Calculated properties

r2SCAN+SOC predicts that ordered Zn1.5Cd0.5AlPN4 (space group P1) has a mean atomic volume of 10.8 Å³/atom.

DFT (PBEsol) gives Pb3ZnSn2S6 (space group C2/m) an incompressibility of 44 GPa.

r2SCAN+rVV10 predicts that Al1 N5 Sc2 Y2 (space group R3m) (remark: doubtful: it includes the strain energy of another functional's geometry) has a formation energy per atom of -1.92 eV atom⁻¹.

DFT (PBEsol) predicts that Ba2 Ca1 Eu1 Mg2 (space group I4/mmm) (remark: not the ground state) has a magnetic moment per atom of 1.29 μ_B/atom.